At the r2SCAN level, CaGeB₂O₆ (space group R3̄) shows a percentage lattice strain Δa/a at 1% volume dilatation of 0.19 and a Δc/c (%) per 1% ΔV/V of 0.62. According to r2SCAN, GaPd₂Y (space group Pnma) has a percentage lattice strain Δa/a at 1% volume dilatation of 0.46, a per cent change in b-axis length for a unit-cell volume change of 1 per cent of 0.16 and a Δc/c (%) per 1% ΔV/V of 0.38. According to r2SCAN, Hg-1223 (Hg-1223) has a percentage lattice strain Δa/a at 1% volume dilatation of 0.23 and a Δc/c (%) per 1% ΔV/V of 0.54. According to r2SCAN, Ba7In3O2 (space group Cmmm) has a percentage lattice strain Δa/a at 1% volume dilatation of 0.30, a per cent change in b-axis length for a unit-cell volume change of 1 per cent of 0.37 and a Δc/c (%) per 1% ΔV/V of 0.32. At the r2SCAN level, LaSc3(BO3)4 (space group C2/c) shows a percentage lattice strain Δa/a at 1% volume dilatation of 0.54, a per cent change in b-axis length for a unit-cell volume change of 1 per cent of 0.08 and a Δc/c (%) per 1% ΔV/V of 0.46. According to r2SCAN, Ni₃La₂ (space group Cmce) has a percentage lattice strain Δa/a at 1% volume dilatation of 0.29, a per cent change in b-axis length for a unit-cell volume change of 1 per cent of 0.38 and a Δc/c (%) per 1% ΔV/V of 0.33. According to r2SCAN, CoHoSi₂ (space group Cmcm) has a percentage lattice strain Δa/a at 1% volume dilatation of 0.44, a per cent change in b-axis length for a unit-cell volume change of 1 per cent of 0.25 and a Δc/c (%) per 1% ΔV/V of 0.31. According to r2SCAN, Bi₂Se₃O₁₀ (space group C2/c) has a percentage lattice strain Δa/a at 1% volume dilatation of 0.38, a per cent change in b-axis length for a unit-cell volume change of 1 per cent of 0.46 and a Δc/c (%) per 1% ΔV/V of 0.18. According to r2SCAN, TaInS₂ (space group P6̄m2) has a percentage lattice strain Δa/a at 1% volume dilatation of 0.26 and a Δc/c (%) per 1% ΔV/V of 0.47. According to r2SCAN, Tb₂OSeF₂ (space group P6₃/m) has a percentage lattice strain Δa/a at 1% volume dilatation of 0.38 and a Δc/c (%) per 1% ΔV/V of 0.23. At the r2SCAN level, SrGeV₂O₈ (space group C2/c) shows a percentage lattice strain Δa/a at 1% volume dilatation of 0.57, a per cent change in b-axis length for a unit-cell volume change of 1 per cent of 0.06 and a Δc/c (%) per 1% ΔV/V of 0.54. According to r2SCAN, WSr₂O₅ (space group Pnma) has a percentage lattice strain Δa/a at 1% volume dilatation of 0.47, a per cent change in b-axis length for a unit-cell volume change of 1 per cent of 0.28 and a Δc/c (%) per 1% ΔV/V of 0.25. According to r2SCAN, Ti3Sn7O20 (space group Cmmm) has a percentage lattice strain Δa/a at 1% volume dilatation of 0.40, a per cent change in b-axis length for a unit-cell volume change of 1 per cent of 0.41 and a Δc/c (%) per 1% ΔV/V of 0.19. At the r2SCAN+rVV10 level, GeSiTe₃ (space group P3̄1m) shows a percentage lattice strain Δa/a at 1% volume dilatation of 0.14 and a Δc/c (%) per 1% ΔV/V of 0.72. At the r2SCAN+rVV10 level, ilmenite-type TlSbO₃ (space group R3̄) shows a percentage lattice strain Δa/a at 1% volume dilatation of 0.03 and a Δc/c (%) per 1% ΔV/V of 0.93. At the r2SCAN+U level, brannerite-type cobalt metavanadate shows a percentage lattice strain Δa/a at 1% volume dilatation of 0.21, a per cent change in b-axis length for a unit-cell volume change of 1 per cent of -0.02 and a Δc/c (%) per 1% ΔV/V of 0.44. According to r2SCAN+rVV10, LiCaBi (space group Pnma) has a percentage lattice strain Δa/a at 1% volume dilatation of 0.33, a per cent change in b-axis length for a unit-cell volume change of 1 per cent of 0.15 and a Δc/c (%) per 1% ΔV/V of 0.52. According to r2SCAN, Cu2ZnSiSe3S (space group Cm) has a percentage lattice strain Δa/a at 1% volume dilatation of 0.34, a per cent change in b-axis length for a unit-cell volume change of 1 per cent of 0.32 and a Δc/c (%) per 1% ΔV/V of 0.33. At the r2SCAN+rVV10 level, ordered Sn₀.₇₅Ge₀.₂₅Te (space group R3m) shows a percentage lattice strain Δa/a at 1% volume dilatation of 0.22 and a Δc/c (%) per 1% ΔV/V of 0.56. According to r2SCAN, Mg2CoIr5B2 (space group P4/mbm) has a percentage lattice strain Δa/a at 1% volume dilatation of 0.36 and a Δc/c (%) per 1% ΔV/V of 0.28. At the r2SCAN level, NaP₄N₇ (space group C2/c) shows a percentage lattice strain Δa/a at 1% volume dilatation of 0.41, a per cent change in b-axis length for a unit-cell volume change of 1 per cent of 0.35 and a Δc/c (%) per 1% ΔV/V of 0.21. According to r2SCAN, ZnNi₂La₂ (space group Immm) has a percentage lattice strain Δa/a at 1% volume dilatation of 0.26, a per cent change in b-axis length for a unit-cell volume change of 1 per cent of 0.41 and a Δc/c (%) per 1% ΔV/V of 0.33. According to r2SCAN, Al₂Hf₃ (space group P4₂/mnm) has a percentage lattice strain Δa/a at 1% volume dilatation of 0.32 and a Δc/c (%) per 1% ΔV/V of 0.37. According to r2SCAN, Ta₄CN (space group C2/m) has a percentage lattice strain Δa/a at 1% volume dilatation of 0.32, a per cent change in b-axis length for a unit-cell volume change of 1 per cent of 0.35 and a Δc/c (%) per 1% ΔV/V of 0.34.